First-principles data

NiAs-type MoN was studied in DFT-PBE (remark: doubtful: the k-mesh, or the interpolation on it, may be too coarse), where its density of states within about 0.2 eV of the Fermi energy equals 0.475 states/eV per atom and its average Fermi velocity equals 6.844 10⁵ m/s.
Ti<sub>3</sub>VSi<sub>4</sub> in Pm, no. 6 (at 5 GPa) was studied in DFT-PBEsol, where its density of states within about 0.2 eV of the Fermi energy equals 0.518 states/eV per atom.
Within DFT-PBEsol, HfPtSi<sub>2</sub> in Pmmm, no. 47 (on the lattice of TiPtSi2) is found to have a density of states within about 0.2 eV of the Fermi energy of 0.435 states/eV per atom and an average Fermi velocity of 5.970 10⁵ m/s.
Within DFT-PBEsol, ZrMoTe<sub>8</sub> in P422, no. 89 is found to have a density of states within about 0.2 eV of the Fermi energy of 0.285 states/eV per atom.
Mn<sub>2</sub>CoNi in P4/mmm, no. 123 was studied in TPSS, where its density of states within about 0.2 eV of the Fermi energy equals 0.708 states/eV per atom, its average Fermi velocity equals 2.592 10⁵ m/s, its degree of spin polarisation around E<sub>F</sub> equals 54.91 % and its largest on-site spin moment equals 3.253 Bohr magnetons.
Within DFT-r2SCAN, γ-TiCu in P4/nmm, no. 129 (-0.75% uniaxial strain along [110]) is found to have a density of states within about 0.2 eV of the Fermi energy of 0.583 states/eV per atom, an average Fermi velocity of 3.941 10⁵ m/s, an energy difference ΔE with respect to the unstrained lattice of 0.553 meV per atom and an applied uniaxial stress (σ > 0 for tension) of -1.306 GPa.
AuCu3-type YSn<sub>3</sub> was studied in WC (remark: doubtful), where its density of states within about 0.2 eV of the Fermi energy equals 0.458 states/eV per atom and its average Fermi velocity equals 7.097 10⁵ m/s.
GeY<sub>2</sub>O<sub>4</sub> in I4/mmm, no. 139 was studied in LAK, where its density of states within about 0.2 eV of the Fermi energy equals 0.262 states/eV per atom.
Within DFT (LDA), Sc<sub>2</sub>TaBiN<sub>4</sub> in P-6m2, no. 187 is found to have a density of states within about 0.2 eV of the Fermi energy of 0.256 states/eV per atom.
Within DFT-PBE, Fe<sub>5</sub>Co<sub>2</sub>MnNi<sub>2</sub> in P4/mmm, no. 123 is found to have a density of states within about 0.2 eV of the Fermi energy of 1.188 states/eV per atom, a degree of spin polarisation around E<sub>F</sub> of -44.53 % and a largest on-site spin moment of 2.704 Bohr magnetons.
Within DFT (LDA), MgAuGa in P-62m, no. 189 is found to have a density of states within about 0.2 eV of the Fermi energy of 0.288 states/eV per atom.
SnHf<sub>3</sub>C<sub>2</sub>Ge<sub>2</sub> in Pmm2, no. 25 was studied in DFT-PBEsol, where its density of states within about 0.2 eV of the Fermi energy equals 0.471 states/eV per atom.
Within DFT-PBEsol, fcc Pt is found to have a density of states within about 0.2 eV of the Fermi energy of 1.766 states/eV per atom, an average Fermi velocity of 4.373 10⁵ m/s, a G<sub>VRH</sub> of 65.92 GPa, a Young's modulus (Voigt–Reuss–Hill average) of 183.9 GPa, a single-crystal elastic constant C11 of 360.5 GPa and a single-crystal elastic constant C12 of 255.7 GPa. As measured, it has a shear modulus of 60.9 GPa (fcc, 298 K, annealed), a Young's modulus of 171 GPa (face-centered cubic), a C11 of 346.7 GPa (single crystal, 300 K) and a C12 of 254 GPa (fcc).
ThPt2Si2 in I4/mmm (on the lattice of ThNi2Si2) was studied in DFT (LDA), where its density of states within about 0.2 eV of the Fermi energy equals 0.493 states/eV per atom.
Within LAK, Pd2FeCo in Pmm2 is found to have a density of states within about 0.2 eV of the Fermi energy of 0.602 states/eV per atom, an average Fermi velocity of 4.025 10⁵ m/s, a degree of spin polarisation around E<sub>F</sub> of -62.49 % and a largest on-site spin moment of 3.283 Bohr magnetons.
Within DFT-PBEsol, Ta<sub>2</sub>CN in P3m1, no. 156 is found to have a density of states within about 0.2 eV of the Fermi energy of 0.581 states/eV per atom.